clean Ta-terminated θ-TaN(0001), ordered monolayer of the amine C12H27N (R-NH2 → RNH2*, R = dodecyl), packing density 5.38 molecules/nm², 2 per supercell
functional: rev-vdW-DF2
remark: this kind of calculation missed its lab check
monolayer thickness (top atom of the uncoated surface to top atom of the molecules, excluding H): 16.2 angstrom

Ge vacancy with added 2 H near the interface of pseudomorphic Si0.5Ge0.5 on Si(001), at a depth of 3.5 Å in the Si0.5Ge0.5 from interface 1
functional: HSE06
remark: one site in one model
total spin magnetisation in charge state 0: 0.00 Bohr magnetons

bare (10-10) surface of GaN, ordered monolayer of the phosphonic acid C18H39O3P (R-PO(OH)2 → RPO3H* + H*, R = octadecyl, H* on a surface anion), packing density 3.04 molecules/nm², 1 per supercell
functional: rev-vdW-DF2
remark: this kind of calculation missed its lab check; protons moved, so the layer isn't quite the equation's product
monolayer thickness (top atom of the uncoated surface to top atom of the molecules, excluding H): 15.7 angstrom

Rh(cod)(Cp)* → Rh(cyclo-CH2CH2CHCHCH2CHCHCH)(Cp)* + H* step on Rh(211), cod: 1,5-cyclooctadiene
functional: optB88-vdW//rev-vdW-DF2
remark: the same calculation in rev-vdW-DF2 missed its lab check; an adsorbate's ring lies on the surface, and has nearly left its metal
barrier height from the adsorbed reactant to the transition state: 0.51 eV

glassy GeS2, one CO2 molecule
functional: r2SCAN+rVV10
remark: not checked against measurements; a learned potential made the glass; in some cells a structure isn't fully relaxed, or the barrier is only a lower bound for its path
median Ea for diffusion (highest transition state on the easiest route through the glass vs. the most stable site, n = 5 cells): 0.72 eV
ZPE-corrected Ea for diffusion (energy maximum on the lowest-barrier route through the amorphous solid, relative to the deepest site, median of 5 cells): 0.73 eV

(101) face of alpha-cristobalite SiO2 carrying 4.9 hydroxyls per square nanometre as single silanols, O atom (in C2H6AlO; bonded to C and Al; accepting an H bond from O) of the adsorbed product of the step O-AlMe2* + N2O → O-AlMe(OMe)* + N2 (earlier: AlMe3 monomer binds at O-H and loses Me as CH4), surface coverage 0.61 nm⁻²
functional: HSE06 ΔSCF on r2SCAN+rVV10 geometries
remark: its lab check passed, but had no case like this; the product may have lower forms
O 1s BE (vs. E_vac of the adsorbate-free surface, one-point calibration to experiment): 537.16 eV
ΔBE(O 1s) vs. the substrate peak: -0.80 eV

zinc-blende ZnSe in F-43m, #216, N incorporated on the Se sublattice, defect charge -1, conc. 1E20 cm-3, temp. 300 K, relaxation-time approx., w/o free-carrier scattering
functional: PBEsol (partly with r2SCAN force constants) + T-matrix and Boltzmann transport
remark: the same calculation in r2SCAN missed its lab check on dopants that give free carriers; the defect's scattering is probably a little low
50% accumulation frequency of the lattice thermal conductivity: 1.1 THz
MFP at the 50% point of the phonon thermal conductivity accumulation function: 210 nm

elementary step CHC* → CH* + C* on Ni2Al3(10-11) with Al termination
functional: harmonic transition-state theory on RPBE//rev-vdW-DF2
log10 of the forward rate coefficient in s⁻¹ at 200 °C: -1.5
log10 of the forward rate coefficient in s⁻¹ at 300 °C: 1.0
log10 of the forward rate coefficient in s⁻¹ at 400 °C: 2.8
log10(k_rev/s⁻¹) at 300 °C, per site at unit coverages: -11.6